Simulation summary

## CaMgPb2Sr2 (Pmc21), 1/1 SL
SevenNet-0 (machine-learned potential) results
shear modulus (VRH average): 12.36 GPa
Hill Young's modulus E_H: 32.70 GPa
highest zone-center phonon frequency of the computed cell: 159.5 1/cm
polycrystalline Poisson's ratio ν (Hill average): 0.322
aggregate compressional wave velocity V_P: 2.978 km/s
polycrystalline transverse sound velocity: 1.525 km/s

## BrClK2 (P4/mmm), 1/1 SL
AM05 results
static relative permittivity: 6

## PtSi2Zr (Cmcm)
DFT-HSE06 results
DOS within ~0.4 eV of E_F: 0.186 states/eV per atom

## CCdHf2 (Cmcm)
PET-OMat-S (machine-learned potential) results
cell volume per atom: 17 Å3/atom

## BiNbO4 (Cmc21)
WC results
hole effective mass (harmonic mean over directions): 1.397 m₀

## Sr3Pb3Sn2O2 (R-3m), 2 + 2 superlattice
DFT-r2SCAN results
theoretical density: 7.220 g/cm3
mean nearest-neighbour (NN) spacing: 2.668 Å
unit cell dimension a: 7.272 Å
c-axis length: 34.77 Å
average distance from Sr to its 2 nearest neighbors: 2.487 Å
average distance from Pb to its 2 nearest neighbors: 2.628 Å

## Co2Fe2IrNi (P21), 2/2 SL
DFT-PBEsol results
average distance from Co to its 12 nearest neighbors: 2.508 Å
average distance from Fe to its 12 nearest neighbors: 2.522 Å

## AlPd2Ti (P63/mmc)
DFT-r2SCAN results
calculated bandgap: 0.0 eV

## AuMgY2 (Fm-3m)
MS-PBEl results
DOS within ~0.4 eV of E_F: 0.775 states/eV per atom

## Ag2AuSn (P3m1)
TPSS results
cell volume per atom: 19 Å3/atom

## BaCsSb (P4/nmm)
PET-OMAD-S (machine-learned potential) results
C44: 1.74 GPa
highest zone-center phonon frequency of the computed cell: 110.2 1/cm
polycrystalline Poisson's ratio ν (Hill average): 0.365
aggregate compressional wave velocity V_P: 2.022 km/s
polycrystalline transverse sound velocity: 0.931 km/s
Debye temperature (elastic): 84.39 K

## Ge2WZr2 (P4/mbm)
PET-MAD-S 1.6 (machine-learned potential) results
cell volume per atom: 18 Å3/atom

## HgSeSn (Cmme)
DFT-r2SCAN results
reflectivity R(λ = 589 nm): 54.41 %
index of refraction n for 589 nm light: 4.558
index of refraction n for 193 nm light: 0.928
extinction coefficient k at 193 nm: 1.607

## Zr2Pd4ZnGa (P-3m1), 1 + 1 superlattice
PET-OMAD-S (machine-learned potential) results
cell volume per atom: 17 Å3/atom

## Zr3CuAuIn (P4/mmm), 1 + 1 superlattice
DFT-r2SCAN results
DOS within ~0.4 eV of E_F: 0.875 states/eV per atom

## BaSrCu6Si2 (P21/m), 2 + 2 superlattice
DFT-r2SCAN results
cell volume per atom: 18 Å3/atom

## LaYMgGa (P4mm)
DFT-r2SCAN results
formation energy from the elements: -0.4 eV/atom

## Ba2Ga6SiGe (Aem2), 2 + 2 superlattice
PET-MAD-S 1.6 (machine-learned potential) results
bulk modulus: 51 GPa

## Co3Ge2PtSi2Zr2 (Pmm2), 1/1 SL
DFT-PBEsol results
calculated bandgap: 0.0 eV

## Sr4CuAuBi2 (P4/nmm), 2 + 2 superlattice
PBEsol+D3(BJ) results
remark: doubtful: it includes the strain energy of another functional's geometry
formation energy from the elements: -0.7 eV/atom

## GaNb2O8Sc (P2), 1/1 SL
DFT (LDA) results
effective mass of electrons: 1.70 m₀

## LaCmBr6 (P-6)
DFT-HSE06 results
net magnetic moment μ: 0.9 μ_B/atom

## Ag2In2SeSTe2 (R3m), 1 + 1 superlattice
DFT (LDA) results
DOS within ~0.4 eV of E_F: 0.318 states/eV per atom

## Ba2Mg4CoPt (C2/m), 2 + 2 superlattice
DFT-HSE06 results
DOS within ~0.4 eV of E_F: 0.472 states/eV per atom
spin polarization near E_F: 0.39 %
largest atomic spin magnetic moment: 1.929 μB

## BCRu2Y4Zn2 (Pmma), 2/2 SL
DFT-r2SCAN results
DOS within ~0.4 eV of E_F: 0.432 states/eV per atom

## CuNiO2 (Pmmm), 1/1 SL
DFT-HSE06 results
cell volume per atom: 10 Å3/atom

## Co2FeGe2Mn (Pmc21), 1/1 SL
DFT-PBEsol results
cell volume per atom: 12 Å3/atom

## Cl2Eu2FH (P21/m), 2/2 SL
DFT-PBEsol results
average distance from F to its 4 nearest neighbors: 2.449 Å
average distance from H to its 4 nearest neighbors: 2.412 Å

## Heusler Co2GaNb
PBEsol+DMFT results
calculated bandgap: 0.0 eV

## Hf2Rh3RuZr2 (Amm2), 1/1 SL
DFT-r2SCAN results
DOS within ~0.4 eV of E_F: 0.430 states/eV per atom

## B19′ NiTi
PBEsol+DMFT results
calculated bandgap: 0.0 eV
experimental value: band gap = 0 eV (martensite, metallic, no gap)

## Cd3Tl3Zr (R-3m), 1/1 SL
DFT-PBEsol results
cell volume per atom: 25 Å3/atom